Calculated properties

According to GGA-PBE, W2MoO9 in Cmmm (under uniaxial strain of -2% in the [100] direction) (remark: doubtful) has a ΔE vs. the undeformed cell of 7.123 meV atom⁻¹.

At the PET-OMat-S (machine-learned potential) level, HfNb3Si4 in Pm shows a mean atomic volume of 16 Å3/atom.

At the GFN1-xTB (tight binding) level, Al2PAs in R3m (ε_biax = +1.5% in the (11-20) plane) shows a ΔE vs. the undeformed cell of 3.947 meV atom⁻¹ and an average in-plane stress (tensile positive) of 1.938 GPa.

According to r2SCAN meta-GGA, CdZnSnO4 in Pmma (remark: without LO-TO splitting) has an ω_max(Γ) of 697 cm-1.

According to MACE-MPA-0 (machine-learned potential), PbHgSe2 in R-3m (at 3 GPa) has a mean atomic volume of 25 Å3/atom.

At the DFT-LDA level, Hf2IrAgSn2 in R3m (under uniaxial strain of -0.8% in the [1-100] direction) shows an a-axis length of 4.430 Å, a c lattice constant of 21.79 Å, a density of 11.97 g/cm3, an avg. NN distance r_NN of 2.671 Å, a minimum distance from Sn to its nearest neighbors of 2.683 Å and a maximum first-shell bond length around tin of 3.127 Å.

According to GGA-PBEsol, InGaZnO4 in R3m (under uniaxial strain of -3.6% in the [0001] direction) has a ΔE vs. the undeformed cell of 8.577 meV atom⁻¹ and a uniaxial stress (tension positive) of -6.202 GPa.

At the PET-MAD-S 1.6 (machine-learned potential) level, Ba2ZrTiO6 in Fm-3m (under uniaxial strain of +0.5% in the [001] direction) shows a ΔE vs. the undeformed cell of 0.288 meV atom⁻¹ and a uniaxial stress (tension positive) of 1.313 GPa.

At the r2SCAN meta-GGA level, CuAl5 in P4/mmm shows a density of states within about 0.2 eV of the Fermi energy of 0.352 states/eV per atom.

At the PBE+D3 level, B2NP in P-6m2 (under an applied pressure of 4 GPa) shows a computed band gap E_g of 0.4 eV.

According to optB88-vdW, GeSi3C3Sn in C2 (ε_biax = +3% in the (001) plane) has a hole effective mass (harmonic mean over directions) of 0.503 m0.

According to GGA-PBEsol, GaScN2 in P3m1 has a mean atomic volume of 13 Å3/atom.

According to PW91, RuCuZn4 in P6/mmm (using the NiCuZn4 cell parameters) has a density of states within about 0.2 eV of the Fermi energy of 0.419 states/eV per atom.

At the GGA-PBE level, LaAuCdCu in F-43m (under an applied pressure of 4 GPa) shows a density of states within about 0.2 eV of the Fermi energy of 0.858 states/eV per atom and a ⟨v_F⟩ of 4.615 10⁵ m/s.

According to PBE+U, MnFeB2O6 in P-1 has a maximum local spin moment of 4.340 μ_B.

At the GGA-PBE level, SnO2 in P3121 (remark: doubtful: it includes the strain energy of another functional's geometry) shows a formation energy from the elements of -1.3 eV per atom. Experiment gives SnO2 (P42/mnm) a formation enthalpy of -577.6 kJ/mol (298 K).